Computed values

tetragonal HfZrO4 (HZO) (No. 88) by MACE-MPA-0 (machine-learned potential) -> energy relative to the Pc structure 41.76 meV/atom